| Formula | Symmetry | Case | Method | Remark | Result |
|---|---|---|---|---|---|
| YSc2 | P-3m1 | Hf substituting for Y, 1 in 9 | r2SCAN | - | D(E) averaged from about 0.4 eV below to about 0.4 eV above E_F 1.638 states/eV per atom |
| Y2Sc3 | I4/mmm | W substituting for Sc (next to 8 Sc and 4 Y), 1 in 15 | LDA | - | D(E) averaged from about 0.4 eV below to about 0.4 eV above E_F 1.644 states/eV per atom |
| Ba1 N1 Pd1 | P42/mmc | - | mBEEF | - | D(E) averaged from about 0.4 eV below to about 0.4 eV above E_F 0.429 states/eV per atom |
| TiNbW4N6 | Pmm2 | - | HSE06 | - | D(E) averaged from about 0.4 eV below to about 0.4 eV above E_F 0.349 states/eV per atom |
| Cr4AgZnS8 | F-43m | - | r2SCAN | - | D(E) averaged from about 0.4 eV below to about 0.4 eV above E_F 0.298 states/eV per atom; spin polarisation of the electronic states near the Fermi level 72.55 %; largest local magnetic moment (spin contribution) 2.778 μ_B |
| Ca3 La1 Zn8 | P3 | neutral Zn monovacancy (site 3 of 4), 36-atom supercell | TM | - | D(E) averaged from about 0.4 eV below to about 0.4 eV above E_F 0.511 states/eV per atom |
| Ga4 N1 P2 Sb1 | Pmm2 | neutral Ga monovacancy (next to 4 P), 32-atom supercell | PBEsol | - | D(E) averaged from about 0.4 eV below to about 0.4 eV above E_F 0.188 states/eV per atom |
| Ge3 La2 Pd4 Si1 | P-4m2 | - | optB88-vdW | - | D(E) averaged from about 0.4 eV below to about 0.4 eV above E_F 0.518 states/eV per atom |
| Au1 Mg1 Zn2 | I4/mmm | Cd substitutional on Zn, 1 out of 16 | HSE06 | doubtful | D(E) averaged from about 0.4 eV below to about 0.4 eV above E_F 0.208 states/eV per atom |
| Al1 Co2 Mn1 | Fm-3m | Pb substitutional on Mn, 25% Pb doping | LDA | - | D(E) averaged from about 0.4 eV below to about 0.4 eV above E_F 0.656 states/eV per atom; spin polarisation of the electronic states near the Fermi level 49.22 %; net spin magnetisation per cell 13.03 μ_B; largest local magnetic moment (spin contribution) 2.548 μ_B |
| Ag4 Pt4 Sc3 Y1 | Cm | - | PBEsol | - | D(E) averaged from about 0.4 eV below to about 0.4 eV above E_F 0.504 states/eV per atom; mixing enthalpy with respect to Cmcm YPtAg and Cmcm ScPtAg 11.58 meV/atom |
| VCo2Pt | R-3m | - | PBEsol | doubtful | D(E) averaged from about 0.4 eV below to about 0.4 eV above E_F 0.767 states/eV per atom; spin polarisation of the electronic states near the Fermi level -25.92 %; largest local magnetic moment (spin contribution) 0.753 μ_B |